We ran transition-state theory on HSE06-D3(BJ)//r2SCAN+rVV10 on bis(cyclopentadienyl)dimethylhafnium adsorbed on a full inhibitor layer of (dimethylamino)trimethylsilane (bound by SiMe3(NMe2) + H* → SiC3H9* + C2H7N; 2.5 per nm²) on a-HfO<sub>2</sub> (6.7 OH/nm²) (1.19 nm² cell, gas at 10 Pa) (remark: not checked against measurements; one patch of a glass that a learned potential made; with estimated vibrations) and found that its log10(equilibrium coverage) of the molecularly adsorbed species at 250 °C, as a fraction of sites and with reactions neglected is -6.4.
We ran transition-state theory on HSE06-D3(BJ)//r2SCAN+rVV10 on (1,3-cyclohexadiene)(p-cymene)ruthenium adsorbed on β-Si<sub>3</sub>N<sub>4</sub>(0001) with 6.0 OH/nm² and 6.0 NH/nm² (1.50 nm² cell, gas at 10 Pa) (remark: not checked against measurements; the slab has a lower form) and found that its log10(equilibrium coverage) of the molecularly adsorbed species at 250 °C, as a fraction of sites and with reactions neglected is -6.8.